Q: What does r2SCAN+U give for hexagonal Cu2VO3 in P-62c?
A: The largest atomic moment is 0.88 μB, the magnetisation is 0.00 T and the lead of parallel spins over the best other order is -3 meV per magnetic atom.

Task: estimate the HSE06 with spin-orbit coupling result for trigonal AgTaS3 in P31.
Answer: excess of the least direct gap over the band gap with spin-orbit coupling in HSE06 0.21 eV

Q: What does DFT-r2SCAN give for rhombohedral MgTi3C2N2 in R-3m?
A: The density is 4.58 g/cm³, the energy above competing phases is 33 meV/atom, the cohesive energy is 6.32 eV/atom and the states at Fermi level is 0.12 per eV per atom.

Q: What does DFT-r2SCAN give for AlPO4 in P42/mnm?
A: The formation energy is -2.84 eV/atom.
Measurements on AlPO4 (hexagonal, P3121) find a formation enthalpy of -1734 kJ/mol, or -2.995 eV/atom (298.15 K).

Task: estimate the DFT-r2SCAN result for hexagonal YGe3N5 in P-6m2.
Answer: density 5.79 g/cm³, energy above competing phases 252 meV/atom and cohesive energy 4.72 eV/atom

Q: What does r2SCAN+rVV10 give for monoclinic ZrMoO5 in P21/c?
A: The theoretical least direct gap is 3.44 eV.

Task: estimate the DFT-HSE06 result for orthorhombic SrMn3HfN5 in Cmcm.
Answer: formation energy -0.71 eV/atom

Task: estimate the DFT-r2SCAN result for orthorhombic Ir2SnSi in Pmmn.
Answer: formation energy -0.54 eV/atom

Q: What does DFT-r2SCAN give for orthorhombic Co3In in Cmcm?
A: The largest atomic moment is 1.97 μB, the magnetisation is 0.00 T, the size of the spin polarisation at Fermi level is 0.00 % and the lead of parallel spins over the best other order is -19 meV per magnetic atom.

Task: estimate the DFT-r2SCAN result for tetragonal NbFeGe in P4/nmm.
Answer: density 8.23 g/cm³, energy above competing phases -37 meV/atom, cohesive energy 5.36 eV/atom and states at Fermi level 0.40 per eV per atom

Q: What does r2SCAN+DMFT at 600 K with a fixed double counting, paramagnetic give for tetragonal Li2CoH2 in I4/mmm (double counting: fixed, bands: r2scan, kelvin: 600)?
A: The paramagnet's gap by DMFT is 0.0 eV, the paramagnet's largest lasting local moment along one axis by DMFT is 0.67 μB and the largest instantaneous local moment along one axis by DMFT is 1.40 μB.

Task: estimate the the relaxation of a second structure type (r2SCAN) result for zinc-blende MnSe.
Answer: theoretical change of the functional's gap to the rock-salt form -0.69 eV and change of volume to the rock-salt form -20.0 %